Computed values

We ran r2SCAN on Fe1 Li1 Mg2 Te4 [I4̄2m] and found that its B0 is 32 GPa.

When the (012) surface of KSrNbVO6 [Fddd] is calculated with r2SCAN, the surface formation energy is 0.95 J m-2.

When Cd1 In1 Li1 Te4 Zn1 [I4̄] (light: lamp, lifetime: 1, gap: HSE06, bands: semilocal) is calculated with HSE06, with r2SCAN's spin-orbit correction, the calculated cell absorber Eg is 1.79 eV.

We ran r2SCAN+U on Fe2 Ni2 O5 [C2/m] and found that its formation energy is -1.46 eV atom⁻¹.

When the (110) surface of Na2Sn2Se3 [Cc] is calculated with r2SCAN+rVV10, the surface formation energy is 0.34 J m-2.

When SrTiInSi2 [P21/m] is calculated with r2SCAN, the volume is 22.0 A^3/atom.

When CuHfTaTe5 [C2/m] is calculated with r2SCAN+rVV10, the ρ is 7.72 g cm⁻³, the E_hull (compound itself excluded from the hull) is 34 meV/atom, the cohesive energy per atom is 4.50 eV atom⁻¹ and the DOS at the Fermi level is 0.17 per eV per atom.

We ran r2SCAN+U+rVV10 on Ca1 Cu1 O2 [Cmmm] and found that its largest local moment is 0.58 Bohr magnetons, its saturation magnetization is 0.00 T and its energy of the lowest non-ferromagnetic order relative to the ferromagnetic state is -125 meV per magnetic atom. As measured, Ca1 Cu1 O2 (P4/mmm) has an ordered moment of 0.51 μB (for Cu).

We ran HSE06 on Ba1 O2 Pd1 [Pnma] and found that its calculated bandgap is 3.32 eV.

We ran r2SCAN+rVV10 fit to orders, Monte Carlo on Cr1 I1 S1 [Pmmn] and found that its magnetic transition temperature from a fit to the energies of spin configurations is 194 K.

We ran HSE06 on Cs8 O12 Pb7 Zn1 [R3] and found that its calculated bandgap is 2.69 eV.

We ran PBEsol on ordered TiMn₂Sn₀.₅Ge₀.₅ [P4/mmm] and found that its volume is 13.0 A^3/atom.

We ran r2SCAN+rVV10 on In2S3 [Cc] and found that its calculated bandgap is 1.51 eV. As measured, In2S3 (β, I41/amd) has a band gap of 2.1 eV (indirect).

We ran r2SCAN+U on rock-salt ZnO [Fm-3m] and found that its net magnetization is 0.00 μB per atom. Experimentally, ZnO (P63mc) has a saturation moment per atom of 0.0045 μB (298 K, defect-induced magnetism, 480 nm thick film, maximum versus thickness; bulk is diamagnetic, SQUID magnetometry).

When Ge2 O4 Ti1 [P4₂/mbc] is calculated with r2SCAN+U, the formation energy is -2.15 eV atom⁻¹.

We ran r2SCAN on La1 Pt1 Sb1 [F4̄3m] and found that its E(ZrBeSi-type) − E(this structure) is -39 meV/atom.

When As2 Se7 Si1 [P2₁/c] is calculated with r2SCAN+rVV10, the ρ is 4.43 g cm⁻³, the E_hull (compound itself excluded from the hull) is 15 meV/atom and the cohesive energy per atom is 3.19 eV atom⁻¹.

When Ag3B2 [P-3] is calculated with r2SCAN, the formation energy is 0.23 eV atom⁻¹.

When Ir2MoO7 [P-1] is calculated with r2SCAN+rVV10, the ρ is 9.09 g cm⁻³, the E_hull (compound itself excluded from the hull) is 53 meV/atom, the cohesive energy per atom is 5.49 eV atom⁻¹ and the DOS at the Fermi level is 0.33 per eV per atom.

We ran r2SCAN+U on Mn3WO6 [Pa-3] and found that its energy gain of noncollinear order over the lowest collinear state is 2.9 meV per magnetic atom, its frozen-geometry noncollinear (NCL) energy gain is 3.0 meV per magnetic atom, its energy gain of noncoplanar order over the lowest coplanar or collinear state is 0.6 meV per magnetic atom, its energy gain ΔE of the lowest spin order identified, collinear or noncollinear, vs. the candidate's own order is 2.9 meV per magnetic atom, its ∠(Si, Sj) for the closest spins that are neither parallel nor antiparallel is 141 ° and its net magnetic moment per magnetic atom with unconstrained spin directions is 0.00 Bohr magnetons.

When Bi1 Cs4 In1 Sn2 [C2/c] is calculated with HSE06, the calculated Eg (direct) is 0.93 eV and the calculated SOC-corrected band gap is 0.93 eV.

We ran diffusion Monte Carlo on cohesion (with LDA's fixed nodes, against r2SCAN) on ScAlO₃ perovskite [Pnma] and found that its DMC correction to E_coh is 0.02 eV atom⁻¹.

We ran r2SCAN+rVV10 on ordered AlSb₀.₈P₀.₂ [Cc] and found that its calculated Eg (direct) is 1.61 eV.

When Au5 Pd3 [P6̄m2] is calculated with a learned potential, quasi-harmonic to first order, on a structure that the potential relaxed and DFT didn't, the linear thermal expansion coefficient αc at 300 K calculated with a machine learning interatomic potential is 9.2 ×10⁻⁶ K⁻¹.

When Co3Pd5 [P4/nmm] is calculated with r2SCAN, the formation energy is -0.01 eV atom⁻¹.

When Li3 Nb1 O3 [Pnma] is calculated with r2SCAN, the formation energy is -2.25 eV atom⁻¹.

We ran r2SCAN+rVV10 on B2 Bi1 Se6 [P2/c] and found that its volume is 27.6 A^3/atom.

When O24 Ti15 Y1 [R3̄] is calculated with r2SCAN+U, the B0 is 189 GPa.

When F4 Mo1 [I4/m] is calculated with r2SCAN+U+rVV10, the formation energy is -2.68 eV atom⁻¹.

When F8 Ge1 Hf1 [C2/c] is calculated with r2SCAN+rVV10, the volume is 11.7 A^3/atom.

When the (10-10) surface of KFe2Ge3O8(OH)3 [P63/m] is calculated with r2SCAN+U, the surface formation energy is 0.84 J m-2.

We ran r2SCAN on Co1 Ir1 [P4/mmm] and found that its formation energy is 0.07 eV atom⁻¹.